Computed values

r²SCAN molecular dynamics gives a primary knock-on gallium atom in gallium nitride (P63mc, hexagonal) (wurtzite structure, bonded to 4 N, 192-atom cell at 0 K, kicked along [-0.73 1 -0.27 -0.28], 43° from pointing at a bonded neighbour, on a line that passes 1.0 Å from the N atom 3.6 Å ahead) a peak kinetic energy of the most energetic secondary recoil for a primary recoil of 35.7 eV of 5.5 eV, a peak kinetic energy of the most energetic secondary recoil for a primary recoil of 42.8 eV of 6.4 eV, a peak kinetic energy of the most energetic secondary recoil for a primary recoil of 51.4 eV of 9.1 eV, a peak kinetic energy of the most energetic secondary recoil for a primary recoil of 56.3 eV of 10.9 eV and a peak kinetic energy of the most energetic secondary recoil for a primary recoil of 61.6 eV of 12.6 eV.
PBEsol on HSE06 geometries gives a regular Si-Si bond with added F (charge 0; spin moment 1 μB; 0.9 Å into the Si from the interface; nearest its centre are F at 0.5 Å, Si at 1.9 Å and Si at 2.2 Å) in a stack of Si4O5N2/Si(001) (remark: atoms' shifts narrowly missed their lab check; one small model of the interface; a bond of the stack has broken) a defect-induced Si 2p XPS binding energy shift in the initial-state approximation, averaged over 2 atoms located 3.2 Å from the center of the defect of -0.02 eV, a defect-induced initial-state O 1s CLS of a single atom at 3.2 Å from the centre of the defect of -0.09 eV, a defect-induced initial-state Si 2p CLS of a single atom at 3.4 Å from the centre of the defect of 0.10 eV, a defect-induced initial-state O 1s CLS of a single atom at 3.9 Å from the centre of the defect of 0.06 eV, an initial-state ΔBE(Si 2p) due to the defect (single atom, lower ΔBE of 2 site types 3.9 Å from defect center) of -0.10 eV and a defect-induced initial-state Si 2p binding-energy shift for one atom 3.9 Å from the defect center (higher-valued of 2 site types at that distance) of 0.05 eV.
r2SCAN predicts that O interstitial near the o-Hf0.5Zr0.5O2(100)/a-SiO2 interface (0.8 Å into the amorphous SiO2 from interface 2, bonded to 1 O + 1 Si at charge +2, bonded to 1 Hf + 2 Si at charge -2) (remark: one site in one model; includes a wider rearrangement of the stack; its rebonding leaves an atom further out short of a bond; the same calculation in HSE06 missed its lab check) has an effective electron correlation energy, U_eff, of the defect in charge state +1 of 0.18 eV.
r²SCAN with a full core hole predicts that an O atom (of a hydroxyl; neighbours In at 2.26 Å (which has 6 O), In at 2.32 Å (5 O), In at 2.41 Å (6 O); H at 0.990 Å; 0.99 Å from the defect) at interstitial H (charge +1; as a hydroxyl; nearest metals In at 2.6 Å, In at 2.7 Å, In at 2.9 Å, In at 3.0 Å and In at 3.2 Å) in amorphous In-Zn oxide (In:Zn = 5:1) (1 eV broadening, energy scale calibrated to ZnO's measured peak) (remark: not checked against measurements; a learned potential made the glass) has a X-ray absorption cross-section σ at O K-edge peak 1 of 3 of 0.89 Mb, a maximum cross-section σ_max of O K-edge absorption peak 2 of 3 of 1.12 Mb and an O K-edge absorption cross section at the 3rd of 3 peaks of 1.04 Mb.
r²SCAN+rVV10 predicts that a single Zr adatom on Pd(111) (remark: this method missed its lab check on barriers; the program warned about an electronic state; the slab's magnetism may be an artefact) has an Ed (hopping, easiest direction) of 0.120 eV.
r²SCAN on r²SCAN+rVV10 geometries predicts that a surface Ru atom (bonded to O and 9 Ru, and to S of the adsorbate; 1.1 Å below the adsorbate-free surface's top heavy atom; one of 2 alike) beside intact adsorbed SF4 on Ru(0001)-(2×2) with 0.25 ML of O in hcp sites (coverage 0.99 per nm²) (remark: at best metastable, as a reacted form is lower; a bond of the surface opens) has an initial-state Bader charge of Ru (no core hole) of 0.27 e and a q_Bader(Ru) with the core hole (hole charge included) of -0.06 e.
harmonic transition-state theory on optB88-vdW//rev-vdW-DF2 predicts that splitting of Ir(CH2CHCH)* into Ir* and CH2CHCH* on Al/Ir-terminated IrAl(110) precovered by 5.9 Al(CH3) per square nanometre (1.02 nm² cell) (remark: the same calculation in rev-vdW-DF2 missed its lab check on clean surfaces' barriers; the saddle is mainly another motion than the bond's breaking) has a log10 kb (s⁻¹ per site, unit coverages) at 300 °C of 3.3.
r2SCAN gives O hopping between interstitial positions in divanadium nitride (P-31m, trigonal) (remark: not checked against measurements) a classical energy barrier to three-dimensional migration (no ZPE) of 2.65 eV and a migration energy for three-dimensional diffusion including zero-point energy of 2.64 eV.